Os2GeP2S in Pm, (110) surface / r2SCAN (remark: may be polar) / surface energy per unit area: 1.5 J/m^2
Ga2MoO6 in No. 136 / strained cells' stresses (r2SCAN) / P-wave modulus M as provided to AMSET: 358 GPa
Fe2WO6 in P42/mnm / r2SCAN+U (remark: without LO-TO splitting) / highest-frequency Γ mode without LO–TO splitting: 851 cm-1
CdSb2O4 in P42/mbc, temperature: 900, bands: hse06, carriers: holes, doping: 19 / AMSET without the carriers' screening of phonons (r2SCAN's bands fitted to HSE06's, with spin-orbit coupling) / hole mobility at 900 K (AMSET): 1 cm2/V·s / AMSET hole mobility along the second-best axis at 900 K: 1 cm2/V·s / POP share of the total hole scattering rate at 900 K (pure crystal): 98 % / 1/τ_POP (holes, pure crystal, 900 K): 1066.8 per ps / hole mobility at p = 10¹⁹ cm⁻³ and 900 K (AMSET): 1 cm2/V·s / σ (p = 10¹⁹ cm⁻³, 900 K, AMSET): 1 S/cm
BaCuS3Sc in No. 63 / AMSET without the carriers' screening of phonons (r2SCAN's bands fitted to HSE06's, with spin-orbit coupling) / POP share of the total hole scattering rate at 600 K (pure crystal): 99 % / ratio of the maximum p-type power factor along the best axis to the worst-axis power factor at the same carrier concentration (AMSET, 600 K): 4.0 / peak thermoelectric power factor (PF) for holes along the most favorable axis calculated with AMSET at 600 K: 7.7 μW/(cm K²) / σ (p = 10¹⁹ cm⁻³, 600 K, AMSET): 10 S/cm / hole mobility at p = 10¹⁹ cm⁻³ and 600 K (AMSET): 6 cm2/V·s
Sr2RuH6 in Fm-3m / r2SCAN+rVV10 / calculated minimum direct band gap: 2.60 eV
IrRe7 in No. 164 / r2SCAN / net magnetic moment μ: 0.0 Bohr magnetons per atom
Cu3VO4 in Cm / r2SCAN+U / net magnetic moment μ: 0.0 Bohr magnetons per atom
rock-salt BrTl / r2SCAN with independent particles and HSE06's gap, at long wavelengths / IPA birefringence Δn(0) in the static limit: 0.000 / static refractive index in the independent-particle approximation: 2.15; vs experiment: BrTl (Pm-3m): refractive index = 2.35 (at 5000 nm)
AcBeSi in No. 194 / r2SCAN / bulk modulus K: 75 GPa
Ga3Ti in No. 139 / r2SCAN, from the Fermi surface / ⟨ω_p⟩: 4.28 eV
Be2CoNi in No. 123 / r2SCAN / volume per atom: 9 Å3/atom
InGaTe2 in R3m, temperature: 600, bands: hse06, carriers: electrons, doping: 19 / AMSET without the carriers' screening of phonons (r2SCAN's bands fitted to HSE06's, with spin-orbit coupling) / AMSET-calculated electron mobility μ_e at 600 K: 128 cm2/V·s / electron mobility μ_e at 600 K along the second-highest-mobility axis (AMSET): 129 cm2/V·s / polar optical phonon (POP) fraction of intrinsic electron scattering at 600 K: 89 % / polar optical phonon scattering rate of electrons in the pure crystal at 600 K: 47.3 per ps / electron mobility at n = 10¹⁹ cm⁻³ and 600 K (AMSET): 96 cm2/V·s / σ (AMSET, n_e = 10¹⁹ cm⁻³, T = 600 K): 154 S/cm
tetragonal MgMoO6Sr2, element: Sr / r2SCAN+U, harmonic / minimum Γ-point optical phonon frequency using r2SCAN with a Hubbard U correction (imaginary modes negative): 32 cm-1 / highest Γ-point phonon frequency without LO-TO splitting (r2SCAN+U): 824 cm-1 / min ω_ph(q) over cell-doubling q (r2SCAN+U, < 0 if imaginary): 35 cm-1 / lowest phonon frequency ω_min in r2SCAN+U (negative if imaginary, otherwise set to 0): 0 cm-1 / highest r2SCAN+U phonon frequency: 824 cm-1 / average vibrational frequency from r2SCAN with a Hubbard U correction: 334 cm-1
BeCu2O2 in No. 139 / r2SCAN / net magnetic moment μ: 0.0 Bohr magnetons per atom
Al2MgS4 in No. 82 / r2SCAN / high-frequency dielectric constant ε_∞ (r2SCAN): 4.18
(111) InMgRh surface in No. 43 / r2SCAN / surface energy per unit area: 1.1 J/m^2
B18N21Rb in No. 6 / r2SCAN+rVV10 / ΔE_f: -1.3 eV atom⁻¹
Cu3ZnRe6AsTe3S7 in R3c / r2SCAN with the gap of HSE06, with independent particles / largest principal refractive index at 1310 nm: 3.42
Cu2S in No. 14, temperature: 300 / Boltzmann equation in PET-MAD, on a structure that the potential relaxed and DFT didn't / average phonon linewidth-to-frequency ratio at 300 K from the Boltzmann transport equation with a machine-learned interatomic potential: 8.72 %
Ni2S3Te in No. 4 / r2SCAN+rVV10 / volume per atom: 17 Å3/atom
(100) Li3O7W2 surface in No. 36 / r2SCAN+rVV10 / workfunction: 3.2 eV
O4SeTe in No. 26 / r2SCAN+rVV10 / ΔE vs. competing phases: 24 meV/atom
α-AlAsO4 / harmonic phonons in HSE06 (as a correction to r2SCAN's) / mean phonon wavenumber at the HSE06 level: 469 cm-1 / zero-point vibrational energy calculated with HSE06: 87.3 meV/atom / lowest HSE06 phonon frequency among modes that double the primitive cell (negative if imaginary): 37 cm-1 / phonon ω_max (HSE06): 1061 cm-1
Lu2O12W3 in No. 15 / r2SCANh / net magnetic moment μ: 0.0 Bohr magnetons per atom
C6MoScTi2W2 in No. 194 / r2SCAN / ρ: 8.99 g/cm^3 / ΔE vs. competing phases: 8 meV/atom / crystal binding energy relative to isolated atoms: 7.28 eV atom⁻¹ / electronic density of states at the Fermi level N(E_F): 0.21 per eV per atom
N5TaY4 in No. 79 / r2SCAN, intrinsic part, bands filled at 300 K / r2SCAN spin Hall conductivity with spin polarization parallel to the spin current: 101 ħ/e S/cm / r2SCAN SHC: 33 ħ/e S/cm
Cu4S8Si5 in No. 82 / HSE06 / ΔE_f: -0.5 eV atom⁻¹
(112) FeMgO4Sc surface in No. 91 / r2SCAN+U / surface energy per unit area: 1.6 J/m^2
BaO6SrTi2 in No. 123 / r2SCAN with the gap of HSE06, with independent particles / largest principal static electronic refractive index n(0): 2.27 / E_0 (Wemple-DiDomenico model): 7.0 eV
NaO3Pa in No. 167 / HSE06 / calculated minimum direct band gap: 5.12 eV
Al9C10Mg5Y in No. 1 / r2SCANh / net magnetic moment μ: 0.0 Bohr magnetons per atom